{"formula": "the gas-phase dissociative ionization e⁻ + SiCl(NMe2) → Si(NMe2)⁺ + Cl + 2 e⁻", "xc": "PBE0-D3(BJ)//ωB97X-D3(BJ)", "remark": "not checked against measurements", "reaction threshold energy from thermochemistry at 0 K [eV]": 10.99}
{"formula": "the gas-phase ion-pair formation e⁻ + CH2=C=CH2 → CH2C≡CH⁺ + H⁻ + e⁻", "case": "parent molecule: allene", "xc": "CCSD(T)//ωB97X-D3(BJ)", "remark": "not checked against measurements", "reaction threshold energy from thermochemistry at 0 K [eV]": 11.79}
{"formula": "gas-phase CF₃⁺ formation via e⁻ + SnH₃(CF₃) → SnH₃ + CF₃⁺ + 2e⁻", "xc": "ωB97M-V//ωB97X-D3(BJ)", "remark": "not checked against measurements", "reaction threshold energy from thermochemistry at 0 K [eV]": 11.81}
{"formula": "gas-phase dissociative ionization e⁻ + n-C3F7OCH3 → CH3OCFCF2CF3 + F⁺ + 2 e⁻", "case": "parent molecule: heptafluoropropyl methyl ether", "xc": "r²SCAN-D4//ωB97X-D3(BJ)", "reaction threshold energy from thermochemistry at 0 K [eV]": 22.53}
{"formula": "the gas-phase dissociative electron attachment e⁻ + HSCH2CH2SH → HSCHCH2SH⁻ (as loosely held pieces) + H", "case": "parent molecule: 1,2-ethanedithiol", "xc": "ωB97M-V//ωB97X-D3(BJ)", "remark": "not checked against measurements", "reaction threshold energy from thermochemistry at 0 K [eV]": 1.56}
{"formula": "gas-phase dissociative ionization e⁻ + HfCp2(OMe)2 → HfCp(OMe)2 + Cp⁺ + 2 e⁻", "xc": "r²SCAN-D4//ωB97X-D3(BJ)", "remark": "not checked against measurements", "reaction threshold energy from thermochemistry at 0 K [eV]": 11.65}
{"formula": "reaction Ge(SiH₃)(g) + e⁻ → Ge⁺(g) + SiH₃(g) + 2e⁻", "xc": "B2GP-PLYP-D3(BJ)//ωB97X-D3(BJ)", "remark": "not checked against measurements", "reaction threshold energy from thermochemistry at 0 K [eV]": 10.06}
{"formula": "gas-phase dissociative electron attachment e⁻ + IrCp(PF3) → IrCp + PF3⁻", "xc": "r²SCAN-D4//ωB97X-D3(BJ)", "remark": "not checked against measurements; a ground state's spin is unsure", "reaction threshold energy from thermochemistry at 0 K [eV]": 3.25}
{"formula": "the gas-phase dissociative electron attachment e⁻ + CS2 → CS + S⁻", "xc": "PBE0-D3(BJ)//ωB97X-D3(BJ)", "remark": "not checked against measurements", "reaction threshold energy from thermochemistry at 0 K [eV]": 2.86}
{"formula": "gas-phase dissociative ionization e⁻ + GeMe3(NC4H8) → GeMe2(NC4H8)⁺ + CH3 + 2 e⁻", "case": "ligand: pyrrolidino", "xc": "ωB97M-V//ωB97X-D3(BJ)", "remark": "not checked against measurements", "reaction threshold energy from thermochemistry at 0 K [eV]": 8.88}
{"formula": "the gas-phase dissociative electron attachment e⁻ + Ga(SH) → Ga + SH⁻", "xc": "PBE0-D3(BJ)//ωB97X-D3(BJ)", "remark": "not checked against measurements", "reaction threshold energy from thermochemistry at 0 K [eV]": 1.35}
{"formula": "Lu⁺ + Br⁻ ion-pair channel in gas-phase electron–LuBr collisions", "xc": "B2GP-PLYP-D3(BJ)//ωB97X-D3(BJ)", "remark": "not checked against measurements", "reaction threshold energy from thermochemistry at 0 K [eV]": 6.98}
{"formula": "Br-atom loss on electron ionization of gaseous CHBrI (products: CHI⁺ + Br + 2 e⁻)", "xc": "PBE0-D3(BJ)//ωB97X-D3(BJ)", "remark": "not checked against measurements", "reaction threshold energy from thermochemistry at 0 K [eV]": 11.80}
{"formula": "the gas-phase dissociative ionization e⁻ + W(CO)3 → W(CO)2⁺ + CO + 2 e⁻", "xc": "ωB97M-V//ωB97X-D3(BJ)", "remark": "not checked against measurements; unsure, as CCSD(T) disagrees; a ground state's spin is unsure", "reaction threshold energy from thermochemistry at 0 K [eV]": 9.69}
{"formula": "the gas-phase dissociative electron attachment e⁻ + GaMe2(O2CH) → GaMe(O2CH)⁻ + CH3", "xc": "ωB97M-V//ωB97X-D3(BJ)", "remark": "not checked against measurements", "reaction threshold energy from thermochemistry at 0 K [eV]": 1.68}
{"formula": "dissociative (e,2e) reaction of gas-phase TaF₃(NH₂) leading to neutral TaF₂(NH₂) and the F⁺ ion", "xc": "PBE0-D3(BJ)//ωB97X-D3(BJ)", "remark": "not checked against measurements", "reaction threshold energy from thermochemistry at 0 K [eV]": 23.22}
{"formula": "gas-phase ion-pair formation e⁻ + CuCp(PH3) → Cu(PH3)⁺ + Cp⁻ + e⁻", "xc": "PBE0-D3(BJ)//ωB97X-D3(BJ)", "remark": "not checked against measurements", "reaction threshold energy from thermochemistry at 0 K [eV]": 7.63}
{"formula": "the gas-phase ion-pair formation e⁻ + AlH3(OH2) → AlH2(OH2)⁺ + H⁻ + e⁻", "xc": "PBE0-D3(BJ)//ωB97X-D3(BJ)", "remark": "not checked against measurements", "reaction threshold energy from thermochemistry at 0 K [eV]": 8.64}
{"formula": "SiH₃⁻ + Rh(CO) fragmentation channel in DEA to gaseous Rh(SiH₃)(CO)", "xc": "PBE0-D3(BJ)//ωB97X-D3(BJ)", "remark": "not checked against measurements", "reaction threshold energy from thermochemistry at 0 K [eV]": 1.50}
{"formula": "the gas-phase dissociative electron attachment e⁻ + HfHF2 → HfF2⁻ + H", "xc": "CCSD(T)//ωB97X-D3(BJ)", "remark": "not checked against measurements", "reaction threshold energy from thermochemistry at 0 K [eV]": 2.03}
{"formula": "gas-phase dissociative electron attachment e⁻ + HiPr-amd → (CH3)2CHNHC(CH3)NC(CH3)2⁻ + H", "case": "parent molecule: N,N'-diisopropylacetamidine", "xc": "ωB97M-V//ωB97X-D3(BJ)", "remark": "not checked against measurements", "reaction threshold energy from thermochemistry at 0 K [eV]": 3.68}
{"formula": "gas-phase ion-pair formation e⁻ + MoMe(CO)2 → Mo(CO)2⁺ + CH3⁻ + e⁻", "xc": "r²SCAN-D4//ωB97X-D3(BJ)", "remark": "not checked against measurements", "reaction threshold energy from thermochemistry at 0 K [eV]": 9.92}
{"formula": "gas-phase dissociative electron attachment e⁻ + GeCl2(NCMe) → GeCl2⁻ + MeCN", "case": "NCMe: acetonitrile", "xc": "PBE0-D3(BJ)//ωB97X-D3(BJ)", "remark": "not checked against measurements", "reaction threshold energy from thermochemistry at 0 K [eV]": -0.98}
{"formula": "the gas-phase dissociative electron attachment e⁻ + SeH(tBu) → SeH⁻ + tBu", "xc": "CCSD(T)//ωB97X-D3(BJ)", "remark": "not checked against measurements", "reaction threshold energy from thermochemistry at 0 K [eV]": 0.45}
{"formula": "gas-phase dissociative ionization e⁻ + MoCl5(SMe) → MoCl4(SMe)⁺ (rearranged) + Cl + 2 e⁻", "xc": "ωB97M-V//ωB97X-D3(BJ)", "remark": "not checked against measurements; spin-contaminated", "reaction threshold energy from thermochemistry at 0 K [eV]": 9.54}
{"formula": "dissociative (e,2e) reaction of gas-phase CHCl leading to neutral CCl and the H⁺ ion", "xc": "CCSD(T)//ωB97X-D3(BJ)", "remark": "a ground state's spin is unsure; spin-contaminated", "reaction threshold energy from thermochemistry at 0 K [eV]": 16.90}
{"formula": "the gas-phase ion-pair formation e⁻ + 1,4-C6H4(NH2)2 → C6H6N⁺ (SMILES Nc1cc[c]cc1) + NH2⁻ + e⁻", "case": "parent molecule: 1,4-diaminobenzene", "xc": "PBE0-D3(BJ)//ωB97X-D3(BJ)", "remark": "not checked against measurements", "reaction threshold energy from thermochemistry at 0 K [eV]": 11.33}
{"formula": "dissociative (e,2e) reaction of gas-phase GeF₂(OH) leading to neutral GeF(OH) and the F⁺ ion", "xc": "B2GP-PLYP-D3(BJ)//ωB97X-D3(BJ)", "remark": "not checked against measurements", "reaction threshold energy from thermochemistry at 0 K [eV]": 20.31}
{"formula": "gas-phase dissociative ionization e⁻ + Ti(NMe2)2 → Ti(NMe2)⁺ + NMe2 + 2 e⁻", "xc": "PBE0-D3(BJ)//ωB97X-D3(BJ)", "remark": "not checked against measurements", "reaction threshold energy from thermochemistry at 0 K [eV]": 9.32}
{"formula": "gas-phase dissociative electron attachment e⁻ + c-Si5H10 → H9Si5 (SMILES [SiH]1[SiH2][SiH2][SiH2][SiH2]1) + H⁻", "case": "parent molecule: cyclopentasilane", "xc": "CCSD(T)//ωB97X-D3(BJ)", "remark": "not checked against measurements", "reaction threshold energy from thermochemistry at 0 K [eV]": 2.92}
{"formula": "gas-phase dissociative ionization e⁻ + SiF3(NEtMe) → SiF3 + NEtMe⁺ (rearranged) + 2 e⁻", "xc": "B2GP-PLYP-D3(BJ)//ωB97X-D3(BJ)", "remark": "not checked against measurements", "reaction threshold energy from thermochemistry at 0 K [eV]": 9.66}
{"formula": "reaction PtH₂(g) + e⁻ → PtH(g) + H⁻(g)", "xc": "B2GP-PLYP-D3(BJ)//ωB97X-D3(BJ)", "remark": "not checked against measurements; includes a large, rough spin-orbit shift", "reaction threshold energy from thermochemistry at 0 K [eV]": 2.48}